Simulation summary

[HSE] 2H-aluminum nitride, O dopant on a N site neighboring the N vacancy (O_N–V_N), charge -1, spin 1/2, about Cs symmetry, nucleus: Al with 4 N at 1.88 to 1.91 Å, 3.44 Å from the atom with the most spin, mean of 2 alike (remark: the isotropic part lacks core polarization): isotropic hyperfine parameter a for ²⁷Al = 15.8 MHz, ²⁷Al dipolar hyperfine coupling b (A_∥ = a_iso + 2b) = 1.12 MHz
[r2SCAN on HSE06 geometries] α-Al2O3 (R-3c), interstitial O next to interstitial O, charge -1, spin 1/2, about C1 symmetry, nucleus: Al with 6 O at 1.84 to 2.04 Å, 1.85 Å from the atom with the most spin (remark: this charge is never the stable one; the isotropic part lacks core polarization): isotropic hyperfine parameter a for ²⁷Al = -24.8 MHz, ²⁷Al dipolar hyperfine coupling b (A_∥ = a_iso + 2b) = -0.86 MHz